Calculated properties

r²SCAN gives a neutral vacancy on the radium sublattice (VRa) in Ra2ZrO4 (I4/mmm) (35-atom supercell, referenced to the pure elements) a formation energy of 8.2 eV.
r²SCAN gives a neutral vacancy on the titanium sublattice (v_Ti) (site 1 of 4) in Ti9VSi6 (P312) (32-atom supercell, referenced to the pure elements) a formation energy of 2.8 eV.
PBEsol predicts that a neutral vacancy on the lanthanum sublattice (VLa) (site 2 of 2) in CaLa2Se4 (P2/m) (28-atom supercell, referenced to the pure elements) has a formation energy of 8.3 eV.
OFR2 predicts that a neutral Mo vacancy (next to 6 Nb and 2 Ta) in TaNb3Mo4 (Pmmm) (32-atom cell, from the pure elements) (remark: doubtful: it includes the strain energy of another functional's geometry) has a formation energy of 3.3 eV.
PBEsol gives a neutral strontium self-interstitial (Sr_i) in SrLaGa2 (P-1) (32-atom supercell, referenced to the pure elements) a formation energy of 1.9 eV.
vdW-DF3-opt1 gives a neutral vacancy on the indium sublattice (VIn) in La2ZnIn (P4/mmm) (32-atom supercell, referenced to the pure elements) (remark: doubtful: it includes the strain energy of another functional's geometry) a formation energy of 1.7 eV.
r²SCAN predicts that a neutral Te vacancy (next to 4 Cd) in Cd2Hg3Se2Te3 (Cm) (30-atom cell, from the pure elements) has a formation energy of 2.7 eV.
r²SCAN gives a neutral iridium-on-aluminum antisite (IrAl) (13-fold site) in Ir2CoAl4 (R-3m) (28-atom supercell, referenced to the pure elements) a formation energy of 2.5 eV.
PET-OMat-S (machine-learned potential) predicts that a neutral Cs vacancy in Cs2MoBr6 (Fm-3m) (36-atom cell, from the pure elements) has a formation energy of 3.8 eV.
SOGGA11 gives a neutral Zr vacancy (next to 2 In and 10 Zr) in Zr7In (Fm-3m) (32-atom cell, In-rich) (remark: doubtful: it includes the strain energy of another functional's geometry) a formation energy of 1.4 eV.
r²SCAN gives a neutral vacancy on the aluminum sublattice (VAl) (site 2 of 2) in In3AlNP3 (R3m) (48-atom supercell, referenced to the pure elements) a formation energy of 3.6 eV.
AM05 gives a neutral vacancy on the copper sublattice (VCu) in CaNiCuSi2 (I-4m2) (25-atom supercell, referenced to the pure elements) (remark: doubtful: it includes the strain energy of another functional's geometry) a formation energy of 1.2 eV.
HSE06 gives a neutral Bi-on-As antisite in Ca2BiAs (P4/mmm) (32-atom cell, from the pure elements) (remark: doubtful: it includes the strain energy of another functional's geometry) a formation energy of 0.5 eV.
r2SCAN+rVV10 predicts that a neutral hafnium self-interstitial (Hf_i) in Li2CaHfF8 (I-4) (24-atom supercell, referenced to the pure elements) has a formation energy of 5.6 eV.
HSE06 predicts that a neutral vacancy on the oxygen sublattice (VO) (next to 1 Ca and 3 In) in CaInO2Cl (C2/m) (30-atom supercell, referenced to the pure elements) (remark: doubtful: it includes the strain energy of another functional's geometry) has a formation energy of 4.2 eV.
PBEsol gives a neutral vacancy on the oxygen sublattice (VO) (site 1 of 3) in PdTe2O5 (C2/c) (32-atom supercell, referenced to the pure elements) (remark: doubtful: it relaxed to a cell whose proportions differ from the given one's by over 8%) a formation energy of 1.8 eV.